DFT results

cubic HfFeRhIn (F$\bar{4}$3m), on the lattice of HfFeRhAl
functional: r2SCAN meta-GGA
average nearest-neighbour interatomic distance: 2.647 Å
mean In-site bond distance (CN = 8): 2.647 Å